HSE predicts that trigonal Mo$_2$O$_8$W (P$\bar{3}$m1) (remark: doubtful: it includes the strain energy of another functional's geometry) has a ΔH$_f$ of -1.90 eV per atom.